Relaxed structures from a DFT study of Cu on Ir's site at the 1/2⟨110⟩ 60° dislocation in Ir (Fm-3m)

They can include metastable forms and reference structures, such as a clean host or a free molecule. Learned potentials proposed many of the starting structures, and made any amorphous part.

The defect in the dipole's cell (CuIr629), relaxed in PBEsol with the first 429 atoms held:
630
Lattice="41.2196 0 -0.6772 1.2199 26.5685 0.7014 0 0 8.1259" pbc="T T T"
Ir 29.19 1.041 -0.292
Ir 24.336 1.26 -0.314
Ir 26.027 3.374 -0.24
Ir 27.737 5.492 -0.171
Ir 22.82 5.698 -0.175
Ir 24.94 7.872 -0.109
Ir 20.484 8.04 -0.073
Ir 26.536 10.019 -0.053
Ir 41.806 18.627 -0.056
Ir 16.011 7.983 0.024
Ir 21.998 10.23 -0.01
Ir 28.119 12.183 -0.007
Ir 23.564 12.403 0.025
Ir 29.71 14.351 0.036
Ir 17.475 10.246 0.074
Ir 19.005 12.484 0.07
Ir 25.146 14.57 0.064
Ir 15.953 14.682 0.139
Ir 20.551 14.695 0.09
Ir 31.289 16.51 0.081
Ir 26.728 16.74 0.107
Ir 22.118 16.889 0.12
Ir 37.31 18.581 0.092
Ir 32.864 18.65 0.14
Ir 12.946 10.178 0.213
Ir 14.444 12.432 0.158
Ir 11.351 14.57 0.23
Ir 28.342 18.902 0.157
Ir 23.715 19.074 0.159
Ir 35.217 20.875 0.216
Ir 30.177 21.048 0.21
Ir 25.382 21.24 0.206
Ir 11.497 7.925 0.259
Ir 9.859 12.287 0.304
Ir 40.238 20.882 0.269
Ir 36.831 23.016 0.337
Ir 31.897 23.159 0.285
Ir 27.056 23.379 0.269
Ir 28.732 25.497 0.338
Ir 23.893 25.694 0.313
Ir 8.376 9.992 0.387
Ir 6.76 14.384 0.36
Ir 3.665 16.476 0.445
Ir 33.594 25.281 0.363
Ir 41.779 23.073 0.463
Ir 7.292 1.122 0.678
Ir 8.803 3.365 0.669
Ir 10.305 5.602 0.677
Ir 12.145 1.304 0.775
Ir 17.028 1.386 0.948
Ir 13.699 3.519 0.879
Ir 21.9 1.357 1.022
Ir 18.641 3.585 1.041
Ir 26.766 1.15 1.052
Ir 28.447 3.265 1.122
Ir 23.597 3.489 1.104
Ir 15.245 5.711 1.092
Ir 25.317 5.599 1.183
Ir 20.22 5.746 1.175
Ir 27.206 7.746 1.238
Ir 18.258 8.008 1.315
Ir 22.705 7.995 1.259
Ir 24.265 10.141 1.319
Ir 3.972 20.985 1.343
Ir 19.733 10.259 1.379
Ir 25.842 12.299 1.363
Ir 21.284 12.469 1.398
Ir 27.432 14.466 1.405
Ir 22.851 14.649 1.43
Ir 39.549 18.618 1.397
Ir 5.482 23.209 1.39
Ir 6.988 25.452 1.382
Ir 13.752 7.978 1.495
Ir 15.216 10.219 1.49
Ir 16.726 12.467 1.462
Ir 13.652 14.636 1.533
Ir 18.251 14.704 1.465
Ir 29.015 16.632 1.451
Ir 24.428 16.827 1.468
Ir 15.171 16.891 1.512
Ir 19.802 16.921 1.481
Ir 35.088 18.574 1.476
Ir 30.62 18.785 1.506
Ir 12.038 19.034 1.535
Ir 26.037 19 1.513
Ir 16.707 19.131 1.51
Ir 21.382 19.122 1.511
Ir 8.789 21.141 1.481
Ir 13.537 21.285 1.504
Ir 18.272 21.353 1.531
Ir 10.291 23.387 1.456
Ir 15.081 23.522 1.514
Ir 11.82 25.629 1.454
Ir 12.154 12.372 1.579
Ir 9.054 14.484 1.645
Ir 10.546 16.768 1.584
Ir 7.398 18.868 1.626
Ir 32.638 20.94 1.566
Ir 37.769 20.859 1.583
Ir 27.77 21.151 1.564
Ir 23.007 21.306 1.554
Ir 29.471 23.274 1.63
Ir 24.653 23.467 1.613
Ir 19.867 23.557 1.579
Ir 16.652 25.742 1.564
Ir 21.483 25.749 1.647
Ir 9.222 7.81 1.74
Ir 10.664 10.097 1.656
Ir 7.565 12.187 1.735
Ir 5.95 16.577 1.71
Ir 39.316 23.04 1.737
Ir 34.341 23.053 1.656
Ir 31.159 25.386 1.703
Ir 26.309 25.604 1.682
Ir 2.84 18.652 1.851
Ir 9.719 1.218 2.072
Ir 11.224 3.461 2.081
Ir 14.583 1.353 2.225
Ir 19.468 1.397 2.347
Ir 16.165 3.555 2.34
Ir 12.782 5.647 2.277
Ir 29.19 1.041 2.416
Ir 24.336 1.26 2.395
Ir 21.138 3.581 2.435
Ir 1.477 20.935 2.418
Ir 26.027 3.374 2.469
Ir 27.737 5.492 2.538
Ir 17.706 5.741 2.507
Ir 22.82 5.698 2.534
Ir 24.94 7.872 2.6
Ir 20.484 8.04 2.636
Ir 16.011 7.983 2.732
Ir 26.536 10.019 2.656
Ir 21.998 10.23 2.698
Ir 28.119 12.183 2.702
Ir 23.564 12.403 2.733
Ir 29.71 14.351 2.745
Ir 41.806 18.627 2.653
Ir 3.046 23.114 2.665
Ir 17.475 10.246 2.783
Ir 19.005 12.484 2.778
Ir 25.146 14.57 2.772
Ir 15.953 14.682 2.848
Ir 20.551 14.695 2.799
Ir 31.289 16.51 2.79
Ir 26.728 16.74 2.816
Ir 17.486 16.921 2.847
Ir 22.118 16.889 2.828
Ir 37.31 18.581 2.8
Ir 32.864 18.65 2.849
Ir 6.395 21.055 2.807
Ir 11.166 21.22 2.848
Ir 7.888 23.301 2.78
Ir 12.688 23.464 2.837
Ir 9.407 25.544 2.772
Ir 12.946 10.178 2.922
Ir 14.444 12.432 2.867
Ir 11.351 14.57 2.938
Ir 12.857 16.839 2.896
Ir 28.342 18.902 2.866
Ir 9.711 18.96 2.923
Ir 14.371 19.093 2.871
Ir 19.045 19.142 2.863
Ir 23.715 19.074 2.867
Ir 35.217 20.875 2.925
Ir 30.177 21.048 2.919
Ir 25.382 21.24 2.915
Ir 15.905 21.333 2.87
Ir 20.639 21.343 2.898
Ir 17.475 23.554 2.904
Ir 14.233 25.7 2.857
Ir 11.497 7.925 2.968
Ir 9.859 12.287 3.013
Ir 8.244 16.68 2.993
Ir 40.238 20.882 2.977
Ir 36.831 23.016 3.045
Ir 31.897 23.159 2.993
Ir 27.056 23.379 2.977
Ir 22.258 23.529 2.953
Ir 28.732 25.497 3.046
Ir 23.893 25.694 3.022
Ir 19.07 25.762 2.969
Ir 8.376 9.992 3.096
Ir 6.76 14.384 3.069
Ir 5.106 18.754 3.079
Ir 33.594 25.281 3.072
Ir 3.665 16.476 3.154
Ir 41.779 23.073 3.171
Ir 7.292 1.122 3.386
Ir 8.803 3.365 3.377
Ir 10.305 5.602 3.386
Ir 12.145 1.304 3.484
Ir 13.699 3.519 3.587
Ir 17.028 1.386 3.657
Ir 21.9 1.357 3.731
Ir 18.641 3.585 3.749
Ir 26.766 1.15 3.761
Ir 28.447 3.265 3.831
Ir 23.597 3.489 3.813
Ir 15.245 5.711 3.801
Ir 25.317 5.599 3.892
Ir 20.22 5.746 3.883
Ir 27.206 7.746 3.947
Ir 18.258 8.008 4.023
Ir 22.705 7.995 3.968
Ir 24.265 10.141 4.028
Ir 19.733 10.259 4.088
Ir 25.842 12.299 4.071
Ir 21.284 12.469 4.106
Ir 27.432 14.466 4.114
Ir 22.851 14.649 4.139
Ir 39.549 18.618 4.106
Ir 3.972 20.985 4.051
Ir 5.482 23.209 4.098
Ir 6.988 25.452 4.091
Ir 13.752 7.978 4.203
Ir 15.216 10.219 4.199
Ir 16.726 12.467 4.17
Ir 13.652 14.636 4.241
Ir 18.251 14.704 4.174
Ir 29.015 16.632 4.16
Ir 24.428 16.827 4.177
Ir 15.171 16.891 4.221
Ir 19.802 16.921 4.19
Ir 35.088 18.574 4.184
Ir 30.62 18.785 4.215
Ir 12.038 19.034 4.244
Ir 26.037 19 4.222
Ir 16.707 19.132 4.218
Ir 21.382 19.122 4.219
Ir 8.789 21.141 4.19
Ir 13.537 21.285 4.213
Ir 18.272 21.353 4.239
Ir 10.291 23.387 4.164
Ir 15.081 23.522 4.222
Ir 11.82 25.629 4.163
Ir 12.154 12.372 4.288
Ir 10.546 16.768 4.292
Ir 7.398 18.868 4.335
Ir 32.638 20.94 4.275
Ir 37.769 20.859 4.292
Ir 27.77 21.151 4.273
Ir 23.007 21.306 4.263
Ir 29.471 23.274 4.339
Ir 24.653 23.467 4.322
Ir 19.867 23.557 4.287
Ir 16.652 25.742 4.273
Ir 9.222 7.81 4.449
Ir 10.664 10.097 4.365
Ir 7.565 12.187 4.444
Ir 9.054 14.484 4.353
Ir 5.95 16.577 4.419
Ir 39.316 23.04 4.446
Ir 34.341 23.053 4.365
Ir 31.159 25.386 4.411
Ir 26.309 25.604 4.39
Ir 21.483 25.749 4.355
Ir 2.84 18.652 4.56
Ir 9.719 1.218 4.78
Ir 11.224 3.461 4.79
Ir 14.583 1.353 4.933
Ir 16.165 3.555 5.048
Ir 12.782 5.647 4.985
Ir 29.19 1.041 5.125
Ir 24.336 1.26 5.103
Ir 19.468 1.397 5.056
Ir 21.138 3.581 5.144
Ir 1.477 20.935 5.127
Ir 26.027 3.374 5.178
Ir 27.737 5.492 5.246
Ir 17.706 5.741 5.216
Ir 22.82 5.698 5.243
Ir 24.94 7.872 5.308
Ir 20.484 8.04 5.344
Ir 16.011 7.983 5.441
Ir 26.536 10.019 5.365
Ir 21.998 10.23 5.407
Ir 28.119 12.183 5.411
Ir 23.564 12.403 5.442
Ir 41.806 18.627 5.361
Ir 3.046 23.114 5.374
Ir 17.475 10.246 5.492
Ir 19.005 12.484 5.487
Ir 29.71 14.351 5.454
Ir 25.146 14.57 5.481
Ir 20.551 14.695 5.508
Ir 31.289 16.51 5.499
Ir 26.728 16.74 5.525
Ir 22.118 16.889 5.537
Ir 37.31 18.581 5.509
Ir 6.395 21.055 5.516
Ir 7.888 23.301 5.489
Ir 12.688 23.464 5.546
Ir 9.407 25.544 5.481
Ir 12.946 10.178 5.63
Ir 14.444 12.432 5.576
Ir 11.351 14.57 5.647
Ir 15.953 14.682 5.556
Ir 12.857 16.839 5.605
Ir 17.486 16.921 5.556
Ir 32.864 18.65 5.557
Ir 28.342 18.902 5.574
Ir 9.711 18.96 5.631
Ir 14.371 19.093 5.58
Ir 19.045 19.142 5.572
Ir 23.715 19.074 5.576
Ir 35.217 20.875 5.634
Ir 30.177 21.048 5.628
Ir 11.166 21.22 5.557
Ir 25.382 21.24 5.623
Ir 15.905 21.333 5.579
Ir 20.639 21.343 5.607
Ir 17.475 23.554 5.613
Ir 14.233 25.7 5.565
Ir 11.497 7.925 5.676
Ir 9.859 12.287 5.722
Ir 8.244 16.68 5.702
Ir 40.238 20.882 5.686
Ir 31.897 23.159 5.702
Ir 27.056 23.379 5.686
Ir 22.258 23.529 5.662
Ir 23.893 25.694 5.73
Ir 19.07 25.762 5.678
Ir 8.376 9.992 5.804
Ir 6.76 14.384 5.778
Ir 5.106 18.754 5.788
Ir 36.831 23.016 5.754
Ir 33.594 25.281 5.78
Ir 28.732 25.497 5.755
Ir 3.665 16.476 5.862
Ir 41.779 23.073 5.88
Ir 7.292 1.122 6.095
Ir 8.803 3.365 6.086
Ir 10.305 5.602 6.094
Ir 12.145 1.304 6.192
Ir 13.699 3.519 6.296
Ir 17.028 1.386 6.366
Ir 21.9 1.357 6.439
Ir 26.766 1.15 6.47
Ir 28.447 3.265 6.539
Ir 23.597 3.489 6.521
Ir 18.641 3.585 6.458
Ir 15.245 5.711 6.509
Ir 25.317 5.599 6.6
Ir 20.22 5.746 6.592
Ir 27.206 7.746 6.655
Ir 18.258 8.008 6.732
Ir 22.705 7.995 6.677
Ir 24.265 10.141 6.737
Ir 19.733 10.259 6.796
Ir 25.842 12.299 6.78
Ir 21.284 12.469 6.815
Ir 27.432 14.466 6.823
Ir 22.851 14.649 6.848
Ir 39.549 18.618 6.814
Ir 3.972 20.985 6.76
Ir 5.482 23.209 6.807
Ir 6.988 25.452 6.799
Ir 13.752 7.978 6.912
Ir 15.216 10.219 6.908
Ir 16.726 12.467 6.879
Ir 18.251 14.704 6.882
Ir 29.015 16.632 6.869
Ir 24.428 16.827 6.886
Ir 15.171 16.891 6.929
Ir 19.802 16.921 6.899
Ir 35.088 18.574 6.893
Ir 30.62 18.785 6.923
Ir 26.037 19 6.931
Ir 16.707 19.132 6.927
Ir 21.382 19.122 6.928
Ir 8.789 21.141 6.899
Ir 13.537 21.285 6.922
Ir 18.272 21.353 6.948
Ir 10.291 23.387 6.873
Ir 15.081 23.522 6.931
Ir 11.82 25.629 6.871
Ir 12.154 12.372 6.997
Ir 13.652 14.636 6.95
Ir 10.546 16.768 7.001
Ir 7.398 18.868 7.043
Ir 12.038 19.034 6.952
Ir 32.638 20.94 6.983
Ir 37.769 20.859 7.001
Ir 27.77 21.151 6.981
Ir 23.007 21.306 6.971
Ir 29.471 23.274 7.048
Ir 24.653 23.467 7.03
Ir 19.867 23.557 6.996
Ir 16.652 25.742 6.982
Ir 10.664 10.097 7.074
Ir 9.054 14.484 7.062
Ir 5.95 16.577 7.128
Ir 34.341 23.053 7.074
Ir 31.159 25.386 7.12
Ir 26.309 25.604 7.099
Ir 21.483 25.749 7.064
Ir 9.222 7.81 7.158
Ir 7.565 12.187 7.153
Ir 39.316 23.04 7.155
Ir 2.84 18.652 7.269
Ir 9.719 1.218 7.489
Ir 11.224 3.461 7.498
Ir 14.583 1.353 7.642
Ir 12.782 5.647 7.694
Ir 19.468 1.397 7.765
Ir 16.165 3.555 7.757
Ir 1.477 20.935 7.836
Ir 21.138 3.581 7.852
Ir 17.706 5.741 7.925
Ir 3.046 23.114 8.083
Ir 6.395 21.055 8.225
Ir 7.888 23.301 8.198
Ir 9.407 25.544 8.19
Ir 12.857 16.839 8.313
Ir 17.486 16.921 8.265
Ir 9.711 18.96 8.34
Ir 14.371 19.093 8.289
Ir 19.045 19.142 8.28
Ir 11.166 21.22 8.266
Ir 15.905 21.333 8.287
Ir 20.639 21.343 8.316
Ir 12.688 23.464 8.254
Ir 17.475 23.554 8.321
Ir 14.233 25.7 8.274
Ir 8.244 16.68 8.411
Ir 22.258 23.529 8.371
Ir 19.07 25.762 8.387
Ir 5.106 18.754 8.497
Ir 34.027 0.88 -0.261
Ir 38.847 0.856 -0.192
Ir 35.644 3.058 -0.194
Ir 30.854 3.169 -0.224
Ir 32.512 5.322 -0.164
Ir 40.425 3.07 -0.132
Ir 37.244 5.25 -0.144
Ir 34.151 7.497 -0.119
Cu 38.822 7.465 -0.115
Ir 29.503 7.64 -0.12
Ir 35.745 9.685 -0.086
Ir 40.368 9.706 -0.11
Ir 31.116 9.808 -0.073
Ir 37.295 11.899 -0.064
Ir 38.825 14.129 -0.053
Ir 40.341 16.378 -0.074
Ir 32.693 11.982 -0.032
Ir 34.266 14.155 0.003
Ir 35.823 16.351 0.028
Ir 5.27 12.09 0.448
Ir 38.462 25.214 0.425
Ir 2.27 7.551 0.544
Ir 6.92 7.704 0.469
Ir 3.772 9.81 0.504
Ir 2.168 14.203 0.518
Ir 2.461 0.951 0.603
Ir 3.996 3.191 0.607
Ir 0.749 5.31 0.563
Ir 5.504 5.436 0.586
Ir 0.67 11.95 0.553
Ir 36.431 0.845 1.119
Ir 31.609 0.942 1.074
Ir 33.25 3.096 1.144
Ir 38.035 3.049 1.185
Ir 34.882 5.275 1.198
Ir 39.611 5.267 1.222
Ir 30.131 5.397 1.186
Ir 36.49 7.468 1.233
Ir 41.153 7.498 1.23
Ir 31.818 7.557 1.234
Ir 33.423 9.735 1.275
Ir 38.053 9.682 1.258
Ir 28.819 9.904 1.289
Ir 34.993 11.921 1.308
Ir 39.59 11.912 1.265
Ir 30.401 12.073 1.334
Ir 36.546 14.123 1.335
Ir 41.104 14.161 1.256
Ir 38.083 16.353 1.338
Ir 2.13 25.279 1.271
Ir 31.987 14.238 1.375
Ir 33.558 16.402 1.414
Ir 36.026 25.219 1.743
Ir 6.079 9.894 1.807
Ir 4.465 14.287 1.794
Ir 40.907 25.241 1.844
Ir 0.049 0.885 1.904
Ir 1.599 3.121 1.933
Ir 3.128 5.363 1.928
Ir 4.603 7.619 1.871
Ir 1.461 9.745 1.895
Ir 2.973 12.011 1.861
Ir 1.387 16.41 1.886
Ir 4.874 1.032 1.997
Ir 6.398 3.275 1.99
Ir 7.891 5.521 1.959
Ir 34.02 0.873 2.448
Ir 38.847 0.854 2.516
Ir 35.644 3.058 2.514
Ir 30.854 3.169 2.485
Ir 32.509 5.321 2.545
Ir 40.427 3.074 2.571
Ir 37.253 5.263 2.559
Ir 34.154 7.499 2.585
Ir 38.822 7.469 2.598
Ir 29.504 7.64 2.59
Ir 35.738 9.69 2.625
Ir 40.362 9.693 2.592
Ir 31.115 9.809 2.636
Ir 37.293 11.898 2.642
Ir 40.341 16.377 2.635
Ir 32.694 11.982 2.676
Ir 38.826 14.133 2.655
Ir 34.266 14.156 2.712
Ir 35.823 16.351 2.738
Ir 4.558 25.357 2.693
Ir 38.462 25.214 3.134
Ir 2.268 7.549 3.247
Ir 6.92 7.704 3.178
Ir 3.774 9.813 3.212
Ir 5.27 12.09 3.156
Ir 2.172 14.21 3.226
Ir 2.462 0.95 3.312
Ir 3.995 3.191 3.315
Ir 0.756 5.304 3.272
Ir 5.505 5.436 3.295
Ir 0.67 11.95 3.261
Ir 36.432 0.847 3.828
Ir 31.609 0.942 3.783
Ir 33.253 3.098 3.852
Ir 38.034 3.051 3.895
Ir 34.882 5.276 3.908
Ir 39.616 5.266 3.935
Ir 30.131 5.398 3.894
Ir 36.486 7.472 3.946
Ir 41.156 7.493 3.943
Ir 31.836 7.556 3.942
Ir 33.421 9.738 3.985
Ir 38.049 9.679 3.969
Ir 28.82 9.904 3.998
Ir 34.991 11.923 4.018
Ir 39.59 11.91 3.974
Ir 30.401 12.073 4.043
Ir 36.55 14.105 4.042
Ir 41.104 14.158 3.964
Ir 38.083 16.352 4.047
Ir 2.131 25.279 3.98
Ir 31.987 14.239 4.084
Ir 33.558 16.402 4.122
Ir 6.078 9.892 4.516
Ir 4.466 14.287 4.503
Ir 36.026 25.219 4.452
Ir 0.039 0.903 4.611
Ir 1.604 3.12 4.642
Ir 3.131 5.36 4.637
Ir 4.586 7.618 4.58
Ir 1.458 9.745 4.604
Ir 2.971 12.01 4.569
Ir 1.386 16.41 4.596
Ir 40.909 25.242 4.553
Ir 4.875 1.032 4.705
Ir 6.399 3.274 4.699
Ir 7.89 5.522 4.667
Ir 34.02 0.873 5.155
Ir 38.846 0.853 5.225
Ir 35.644 3.058 5.224
Ir 30.854 3.169 5.194
Ir 40.427 3.073 5.29
Ir 32.508 5.32 5.254
Ir 37.253 5.262 5.282
Ir 34.153 7.499 5.304
Ir 38.822 7.466 5.297
Ir 29.504 7.64 5.296
Ir 35.739 9.689 5.331
Ir 40.361 9.693 5.314
Ir 31.115 9.809 5.345
Ir 40.341 16.377 5.343
Ir 37.294 11.895 5.358
Ir 32.694 11.982 5.386
Ir 38.825 14.133 5.364
Ir 34.267 14.156 5.42
Ir 35.824 16.351 5.444
Ir 4.557 25.357 5.401
Ir 38.462 25.214 5.843
Ir 6.919 7.704 5.885
Ir 3.774 9.813 5.921
Ir 5.27 12.09 5.865
Ir 2.172 14.211 5.933
Ir 2.462 0.95 6.021
Ir 3.995 3.191 6.025
Ir 0.756 5.304 5.978
Ir 5.505 5.436 6.003
Ir 2.268 7.548 5.966
Ir 0.67 11.95 5.971
Ir 36.431 0.845 6.535
Ir 31.609 0.942 6.492
Ir 38.035 3.049 6.604
Ir 33.249 3.096 6.559
Ir 34.881 5.274 6.618
Ir 39.613 5.263 6.646
Ir 30.131 5.397 6.603
Ir 36.489 7.467 6.658
Ir 41.154 7.498 6.655
Ir 31.818 7.557 6.651
Ir 33.424 9.735 6.693
Ir 38.055 9.676 6.683
Ir 28.819 9.904 6.706
Ir 34.994 11.922 6.726
Ir 39.59 11.912 6.684
Ir 41.104 14.161 6.671
Ir 2.129 25.279 6.688
Ir 30.401 12.073 6.751
Ir 36.546 14.124 6.752
Ir 31.987 14.238 6.792
Ir 33.558 16.403 6.831
Ir 38.083 16.353 6.756
Ir 6.079 9.894 7.224
Ir 4.465 14.287 7.212
Ir 36.026 25.219 7.161
Ir 0.048 0.886 7.32
Ir 3.128 5.363 7.346
Ir 4.603 7.619 7.288
Ir 1.46 9.746 7.314
Ir 2.972 12.011 7.277
Ir 1.386 16.409 7.305
Ir 40.906 25.241 7.261
Ir 4.874 1.032 7.414
Ir 1.599 3.121 7.351
Ir 6.398 3.275 7.407
Ir 7.891 5.521 7.376
Ir 4.558 25.357 8.11
